Compound	Symmetry	System	Theory	Theoretical E_gap [eV]	expt.
BiBr₃	-	2D sheet	HSE06@PBE	3.8	-
hexagonal HfB₂	-	-	PBEsol	0.0	band gap 0 eV (a metal, no gap)
AlBN₂	-	2D sheet	HSE06	4.5	-
Hf₂CH	#166	(101̄0) surface, 3.8 Å thick film	PBEsol	0.0	-